Compound & Symmetry & System & Theory & Result \\
\hline
Ge2STe & R3m & (11-20) surface, 6.0 Å film & PBE & CBM depth below vacuum 4.15 eV \\
ordered Ga1.5Al0.5O3 & Cm & neutral antisite aluminum on the gallium sublattice (site 3 of 3), supercell size: 30 atoms, reference: pure elements & PBE & E_form -2.90 eV \\